amorphous In-Ga oxide (In:Ga = 1:1), O atom (bonded to 2 In and 1 Ga; 3.27 Å from the defect) at an O vacancy holding one H (charge +1; as H on metal; the missing O was bonded to 2 In and 1 Ga; nearest metals Ga at 1.7 Å, In at 2.1 Å, In at 2.8 Å, Ga at 3.1 Å and Ga at 3.2 Å) by r2SCAN (remark: not checked against measurements; a learned potential made the glass; without the cell's charged background, about 0.2 eV higher per unit of positive charge; with the core hole its sign may differ) → initial-state ΔBE(O 1s) vs. the O mean in the defect-free film 0.19 eV, initial-state oxygen 1s core-electron binding energy minus that of the same atom without the defect 0.18 eV
amorphous In2O3, O atom (bonded to 4 In; 2.66 Å from the defect) at interstitial H (charge -1; as H on metal; nearest metals In at 1.9 Å, In at 2.0 Å, In at 2.9 Å, In at 3.0 Å and In at 3.2 Å) by r2SCAN (remark: not checked against measurements; a learned potential made the glass; usually not the lowest form at this charge; without the cell's charged background, about 0.2 eV higher per unit of positive charge; with the core hole its sign may differ) → initial-state ΔBE(O 1s) vs. the O mean in the defect-free film 0.01 eV, initial-state oxygen 1s core-electron binding energy minus that of the same atom without the defect 0.10 eV